Calculations on α-Ga$_2$O$_3$ (R-3c) with Sn/(Sn+Ga) = 3.12% (1.3×10²¹ cm⁻³) (periodically doped with neutral impurities, r2SCAN cell parameters from before doping, excluding SOC) with TASK on r2SCAN geometries (remark: the same calculation in HSE06 missed its lab check) yield a height of the Fermi level above the valence band top of 5.621 eV, a m*$_{opt}$ (electrons) of 0.461 m_0 and an unscreened plasma frequency of 1.97 eV.